First-principles data

PET-OMat-S (machine-learned potential) gives AgHg2GaSe2S2 (space group Fmm2, No. 42) a volume of 26.3 Å³/atom. DFT-LDA gives Zr2Co2Sn(110) (space group Cmmm, No. 65) (film 11.2 angstroms in thickness) a work function of 3.89 eV. r²SCAN predicts that a neutral N vacancy (site 3 of 3) in Ti8N4O (space group P-4m2) (26-atom cell) has a mean outward shift of the defect site's first shell of neighbours of 0.012 Å and a largest shift of a host atom of 0.119 Å. r²SCAN predicts that Zr4ZnSb (space group P4/mcc, No. 124) has a lattice constant a of 6.731 Å, a lattice constant c of 5.683 Å, a density of 7.121 g/cm³, a mean distance to the nearest neighbour of 2.852 Å and a shortest distance between two atoms of 2.842 Å. DFT-LDA predicts that the (10-10) surface of YRhZn (space group P-62m) (18.3 Å film) has a work function of 3.34 eV. HISS gives a neutral vacancy on the Se sublattice (next to 1 Sn and 2 Ta) in TaSn3S4Se4 (space group P2/m, No. 10) (24 atoms/cell) a density of states within about 0.4 eV of the Fermi level of 0.115 states/eV per atom. vdW-DF-C09 gives PtNi2Cu3(010) (space group Cm, No. 8) (film 6.5 angstroms in thickness) a magnetic moment of 0.14 μB/atom. r²SCAN+SOC gives Sb incorporated on the Ge sublattice (site 2 of 3) in Sn3Si4Ge7 (space group R3, No. 146) (site fraction 1/14) (remark: doubtful: the k-mesh, or the interpolation on it, may be too coarse) a substitution energy of 0.77 eV.